First-principles data

Ti (No. 194), migration of the Cr interstitial
functional: RPBE on r2SCAN geometries
remark: not checked against measurements; a lower path may be missing
highest saddle-point energy along the Cr diffusion path relative to bulk Cr: 2.16 eV

monoclinic ZrO2, Y substituting for Zr next to F substituting for O (Y_{Zr}–F_{O}), minimum-energy configuration at every charge state
functional: HSE06
remark: the supercell may bias an open shell's anisotropy; not checked against measurements
thermodynamic transition level ε(+1/0) relative to the valence band maximum at a hydrostatic volumetric strain of -1.5%: 0.312 eV
thermodynamic transition level ε(+1/0) relative to the valence band maximum at a hydrostatic volumetric strain of +1.5%: 0.315 eV
CTL (+1/0) referenced to the valence band edge, -2% in-plane biaxial strain on (001): 0.337 eV
CTL (+1/0) referenced to the valence band edge, +2% in-plane biaxial strain on (001): 0.323 eV
Fermi level above EV at which the stable charge state changes between +1 and 0, at -1% strain under uniaxial stress along [100]: 0.320 eV
Fermi level above EV at which the stable charge state changes between +1 and 0, at +1% strain under uniaxial stress along [100]: 0.286 eV

BP (No. 216), pure shear stress on the (111) plane in the [11-2] direction
functional: RPBE
shear force per unit deformed area at 1.4% shear strain: 2.00 GPa
shear force per unit deformed area at 3.5% shear strain: 4.88 GPa
shear force per unit deformed area at 7% shear strain: 9.34 GPa
shear force per unit deformed area at 10.5% shear strain: 13.3 GPa
shear force per unit deformed area at 14% shear strain: 16.5 GPa
shear force per unit deformed area at 17.5% shear strain: 18.9 GPa

bare GaN(10-10), ordered monolayer of the phosphonic acid C12H27O3P (R-PO(OH)2 → RPO3H* + H*, R = dodecyl, H* on a surface anion)
functional: optB88-vdW on rev-vdW-DF2 geometries
remark: not checked against measurements; a small difference, which magnifies errors; at one density or more, protons moved, so the layer isn't quite the equation's product
ΔE per added molecule (2.43 → 3.04 molecules/nm², ΔE < 0 favorable): -6.9 eV
ΔE per added molecule (3.04 → 4.06 molecules/nm², ΔE < 0 favorable): -3.4 eV

HCN adsorbed on Al-terminated NiAl(100)
functional: rev-vdW-DF2
remark: this method missed its lab check on binding energies
harmonic-oscillator adsorption free energy at 10 Pa, 200 °C: -1.19 eV
harmonic-oscillator adsorption free energy at 10 Pa, 300 °C: -0.93 eV
harmonic-oscillator adsorption free energy at 10 Pa, 400 °C: -0.67 eV

amorphous Ga2O3, O atom (bonded to 3 Ga; 2.55 Å from the defect) at interstitial H (charge +1; as a hydroxyl; nearest metals Ga at 2.4 Å, Ga at 2.7 Å, Ga at 3.1 Å, Ga at 3.3 Å and Ga at 3.3 Å)
functional: r2SCAN
remark: such values missed their lab check; a learned potential made the glass
¹⁷O NMR quadrupolar coupling parameter C_Q: 3.76 MHz
EFG asymmetry parameter η: 0.80

parallel bilayer of GaSe with its upper layer shifted 1/6 of the cell's long diagonal from AbbA AbbA stacking, under a vertical pressure of 4 GPa, sites lettered from the bottom, anions in capitals, AbbA BccB is at 1/3
functional: r2SCAN+rVV10
remark: not checked against measurements
ΔE (ΔH) relative to AbbA BccB stacking: 145.40 meV per unit cell
perpendicular distance between facing atomic planes of neighbouring layers: 3.157 Å
electrostatic potential jump from the vacuum below to the vacuum above: -8.7 mV

monoclinic HfO2 (P21/c), substitutional technetium on the hafnium site, charge -1, spin 1, about C1 symmetry, nucleus: O with 1 Tc at 2.00 Å and 2 Hf at 2.04 to 2.07 Å, 2.0 Å from the atom with the most spin
functional: PBEsol on HSE06 geometries
isotropic hyperfine interaction with the oxygen-17 nucleus: -0.80 MHz
axial component of the ¹⁷O hyperfine tensor, (A∥ − A_iso)/2: -3.48 MHz
¹⁷O CQ: -2.37 MHz
net unpaired spin inside the atomic Voronoi polyhedron: 0.077 electrons

an adatom of Si on free-standing monolayer 1T-PtSe2
functional: HSE06
remark: the same atoms are lower as another defect; such sites, shapes and spins missed their lab check
total magnetic moment (spin only) in charge state +2: 0.0 Bohr magnetons
dNN(Si–Se), q = +2: 2.52 Å
h_Si above the outer atomic plane (q = +2): 1.34 Å
Bader charge on Si (q = +2): 1.01 e
total magnetic moment (spin only) in charge state +1: 1 Bohr magnetons
dNN(Si–Se), q = +1: 2.18 Å

metal-ferroelectric-metal stack of (001)-oriented Pca2_1 Hf0.5Zr0.5O2 and Cu(001) electrodes at zero bias, single-domain ordered-alloy film of 8 cation layers, abrupt interfaces, fcc-Cu coherently strained to the film, cubic fluorite as the polarization reference
functional: r2SCAN+rVV10
remark: the same calculation in HSE06 missed its lab check
electron barrier height for polarization directed away from the interface: 1.76 eV
conduction-band offset from the electrode Fermi level (P toward the interface): 2.12 eV
hole SBH at the interface on the tail side of the polarization vector: 2.84 eV
hole SBH at the interface on the head side of the polarization vector: 2.48 eV

beta-Si3N4, vacancy on the N sublattice next to C substituting for Si (V_{N}–C_{Si}), N site in a shell of 3 Si, mean radius 1.74 Å, charge states -1 and -2 with net moments of 0 μB and 1 μB respectively, the -1 state being metastable
functional: HISS + one-dimensional multiphonon theory with HSE06 coupling
remark: depends on where the coupling is taken; such values missed their lab check badly, and real capture can be far faster
σn(T = 300 K) for direct multiphonon capture of an electron at a defect of charge -1: 2.5e-21 cm²

MoN (Pnma), B migration by the interstitial mechanism, at rest B takes a site of N and pushes that atom out, in the slowest direction, along [100]
functional: r2SCAN + harmonic transition-state theory
remark: not checked against measurements; most of the impurity would be trapped at vacancies, so a measured diffusivity would be lower
common logarithm of the diffusion constant in m² s⁻¹ at 100 °C: -35.1
common logarithm of the diffusion constant in m² s⁻¹ at 400 °C: -22.4
common logarithm of the diffusion constant in m² s⁻¹ at 800 °C: -16.6
activation energy for diffusion from the Arrhenius slope at 400 °C: 2.10 eV
base-10 logarithm of the Arrhenius prefactor for diffusion in m²/s at 400 °C: -6.7

atomic H coadsorbed with a pre-existing F adlayer (8.9 atoms nm⁻²) on Si-terminated Mo3Si(110), cell cross-section 1.35 nm^2
functional: optB88-vdW//rev-vdW-DF2
remark: the same calculation in rev-vdW-DF2 missed its lab check on clean surfaces; the surface itself rearranges
ΔEf (vs. H2(g)): -0.24 eV
adsorption energy difference from the bare surface (positive if weaker): -0.21 eV

cyclo-CH2CH2CH2CH2CH2CH2CHCH adsorbed on Ir(100)
functional: RPBE//rev-vdW-DF2
remark: the same calculation in rev-vdW-DF2 missed its lab check on binding energies
harmonic-oscillator adsorption free energy at 10 Pa, 200 °C: 0.76 eV
harmonic-oscillator adsorption free energy at 10 Pa, 300 °C: 1.04 eV
harmonic-oscillator adsorption free energy at 10 Pa, 400 °C: 1.33 eV

wurtzite AlN (P63mc), Mg on Al's site next to Mg on Al's site, charge +1, spin 3/2, about C1 symmetry, nucleus: Mg with 4 N at 1.97 to 2.13 Å, part of the defect, 2.05 Å from the atom with the most spin
functional: HSE06
remark: the isotropic part lacks core polarization
isotropic hyperfine constant a(²⁵Mg): 5.06 MHz
axial component b of the ²⁵Mg hyperfine tensor (A∥ = A_iso + 2b): -0.73 MHz

bare WC(0001), ending in W, ordered monolayer of the phosphonic acid C18H39O3P (R-PO(OH)2 → RPO3H* + ½ H2, R = octadecyl), 3.42 molecules/nm², 1 per cell
functional: rev-vdW-DF2
remark: not checked against measurements
energy change per molecule on reaction of the gas with the uncoated surface (negative if energy is released): -4.04 eV
grafting energy per unit area from the vapour onto the ungrafted surface (negative = favourable): -13.8 eV/nm²
Φ_bare: 5.14 eV